Computed values

We ran rev-vdW-DF2 on ordered SnS0.25Se0.75 (space group Pm, #6) (remark: doubtful) and found that its hole mass (harmonic mean over directions) is 0.466 m_e. We ran rVV10 on ordered W0.25Mo0.75O3 (space group Pm, #6) (-0.75% uniaxial strain along [100]) and found that its hole mass (harmonic mean over directions) is 1.761 m_e, its energy relative to the unstrained cell is 0.366 meV/atom and its uniaxial stress, positive in tension is -1.240 GPa. When PtPdSe3S (space group P21, #4) is calculated with r2SCAN+rVV10, the hole mass (harmonic mean over directions) is 0.633 m_e. We ran PBE+D3 on Au2SO4 (space group Fddd, #70) (remark: doubtful) and found that its hole mass (harmonic mean over directions) is 1.211 m_e. We ran DFT-PBE on ScInO3 (space group R32, #155) (+3% biaxial strain in the (0001) plane) (remark: doubtful) and found that its hole mass (harmonic mean over directions) is 2.859 m_e. When a sheet of PbHgSe2 (+0.75% biaxial strain in its plane) is calculated with DFT-PBEsol, the hole mass (harmonic mean over directions) is 0.076 m_e, the energy relative to the unstrained cell is 0.819 meV/atom and the mean in-plane stress, positive in tension is 0.466 N/m. When ordered Ge1.5Si1.5N4 (space group Pm, #6) (-2% biaxial strain in the (001) plane) is calculated with PBE+D3(BJ) (remark: doubtful), the hole mass (harmonic mean over directions) is 7.888 m_e. We ran DFT-PBEsol on Tl3ClBr2 (space group P-6m2, #187) and found that its hole mass (harmonic mean over directions) is 0.421 m_e.